Calculated properties

compound  space group  case  experimental value  functional  remark  theoretical energy band gap [eV]
Hf2NiC  Cmcm  (110) surface, slab thickness = 9.8 Å  -  hybrid DFT (HSE06)  -  0.00
AuCuSn2  R-3  (11-20) surface, slab thickness = 11.0 Å  -  r2SCAN+SOC  -  0.00
ThSi2-type YSi2  I41/amd  -  YSi2 (phase not stated): band gap = 0 eV (metallic, no gap)  DFT (LDA)  -  0.00
InSbTe3  Pnma  sheet, 2 layers  -  HISS  -  1.16
HfPtGe  Pnma  -  -  r2SCAN+rVV10  -  0.00
LaZn3Si  Fmm2  -  -  hybrid DFT (HSE06)  -  0.00
Ti2RhNiSb2  R3m  -  -  hybrid DFT (HSE06)  -  0.00
Sc6Sb5Te  C2/m  -  -  hybrid DFT (HSE06)  -  0.00
Ba2SrPd  Immm  (010) surface, slab thickness = 6.1 Å  -  hybrid DFT (HSE06)  -  0.00
NbMn2S6  C2/m  -  -  HSE06+D3(BJ)  -  0.00
Ti4Ta4W3  C2/m  (110) surface, slab thickness = 13.4 Å  -  DFT-PBEsol  -  0.00
MgMnTe2  P-4m2  -  -  GW (G₀W₀@r2SCAN)  not the ground state  2.70